{"compound": "Pb2S3SeZn2", "space_group": "R-3m", "method": "AM05", "density of states within about 0.2 eV of the Fermi level [states/eV per atom]": 0.038}
{"compound": "IrTa2", "space_group": "I4/mcm", "method": "vdW-DF-C09", "density of states within about 0.2 eV of the Fermi level [states/eV per atom]": 0.839}
{"compound": "VWRhPt", "space_group": "Pmmm", "system": "+1.5% shear strain between [100] and [001]", "method": "PBEsol+SOC", "density of states within about 0.2 eV of the Fermi level [states/eV per atom]": 0.571, "mean Fermi velocity [10⁵ m/s]": 5.465}
{"compound": "Ca2S3Y", "space_group": "P-3m1", "system": "under uniaxial strain of +3% in the [0001] direction, other dimensions fixed", "method": "HSE", "density of states within about 0.2 eV of the Fermi level [states/eV per atom]": 0.202, "energy relative to the unstrained cell [meV/atom]": 7.559, "uniaxial stress, positive in tension [GPa]": 3.583}